{"formula": "orthorhombic AuCa", "sg": "#63", "xc": "DFT (r2SCAN)", "remark": "metallic, and in good metals electrons carry most of the heat", "electronic thermal conductivity by Wiedemann Franz at 300 K [W/(m K)]": 49, "bulk over shear modulus": 2.66, "longitudinal sound speed [km/s]": 3.20, "transverse sound speed [km/s]": 1.60, "mean sound speed [km/s]": 1.79, "Debye temperature [K]": 182, "minimum lattice thermal conductivity [W/(m K)]": 0.41}
{"formula": "monoclinic NpMnTlSe3", "sg": "#11", "xc": "r2SCAN+rVV10", "electron mass (along b) [m_e]": 2.2, "electron mass (along c) [m_e]": 2.4}
{"formula": "cubic IrRhYLa", "sg": "#216", "case": "193Ir Mössbauer effect", "xc": "DFT (r2SCAN)", "isomer shift against Ir metal (Ir) [mm/s]": 2.19, "quadrupole splitting (Ir) [mm/s]": 0.00}
{"formula": "monoclinic VTaS", "sg": "#14", "xc": "DFT (r2SCAN)", "colour CIELAB (L*)": 79, "colour CIELAB (a*)": -1, "colour CIELAB (b*)": 0.00, "colour CIELAB (C*)": 1}
{"formula": "monoclinic W2CuYbO8", "sg": "#13", "xc": "DFT (r2SCAN)", "states at Fermi level with spin-orbit coupling [per eV per atom]": 0.55}
{"formula": "monoclinic ordered HfSe1.5S1.5", "sg": "#6", "xc": "r2SCAN+rVV10", "hole mass (along b) [m_e]": 0.19, "hole mass (at 13° from a) [m_e]": 2.1, "hole mass (at 13° from the normal to the ab plane) [m_e]": 5.1}
{"formula": "C7H9BO3", "sg": "P21/c", "xc": "hybrid DFT (HSE06)", "theoretical least direct gap [eV]": 4.62, "theoretical band gap with spin-orbit coupling [eV]": 4.62}
{"formula": "triclinic Pd13Sb2", "sg": "#2", "xc": "DFT (r2SCAN)", "nearest neighbours (Pd–Sb) [Å]": 2.68, "nearest neighbours (Pd–Pd) [Å]": 2.75}
{"formula": "SrCa2GeN", "sg": "P4/mmm", "xc": "DFT (r2SCAN)", "states at the Fermi level [per eV per atom]": 0.59}
{"formula": "tetragonal BiBa2O4", "sg": "#139", "xc": "DFT (r2SCAN)", "plasma frequency [eV]": 2.81, "rms Fermi velocity [×10⁵ m/s]": 7.28, "resistivity times mean free path [×10⁻¹⁶ Ω m²]": 45.2, "lowest plasma frequency [eV]": 0.15, "highest plasma frequency [eV]": 3.43, "resistivity times mean free path along best axis [×10⁻¹⁶ Ω m²]": 30.2}
{"formula": "Cr5Rh6Ga", "sg": "Immm", "xc": "DFT (r2SCAN)", "volume [Å³/atom]": 13.6}
{"formula": "monoclinic Np2AcCs3Te6", "sg": "#12", "xc": "r2SCAN+rVV10", "nearest neighbours (Np–Te) [Å]": 3.19, "nearest neighbours (Ac–Te) [Å]": 3.32, "nearest neighbours (Cs–Te) [Å]": 3.75}
{"formula": "orthorhombic CuPt3Ca4", "sg": "#25", "xc": "DFT (r2SCAN)", "absorption of a small sphere in water (400 to 700 nm) [μm²/μm³]": 18, "absorption of a small sphere in water (700 to 1350 nm) [μm²/μm³]": 6.2}
{"formula": "C26H28CoN6O8", "sg": "P-1", "xc": "r2SCAN+rVV10 shifted to the HSE06 gap", "refractive index at long wavelengths": 1.73, "electronic permittivity": 2.98, "refractive index at 589 nm": 1.77, "birefringence at long wavelengths": 0.287, "birefringence at 589 nm": 0.326, "Abbe number": 23}
{"formula": "Y2Ir12P7", "sg": "P-3", "xc": "DFT (r2SCAN)", "interband ε2 (3 eV)": 19, "interband ε2 (5 eV)": 11}
{"formula": "Li3RhH4", "sg": "Cmcm", "xc": "r2SCAN shifted to the HSE06 gap", "refractive index at long wavelengths": 3.23, "electronic permittivity": 10.4, "birefringence at long wavelengths": 2.459, "birefringence at 589 nm": 1.548, "onset of direct absorption at 1 per μm [eV]": 1.15, "theoretical onset above band gap [eV]": 0.13}